Calculated properties

BaPtSn3 (I4mm) was studied in PET-OMat-S (machine-learned potential), where its cell volume per atom equals 27.9 Å3/atom.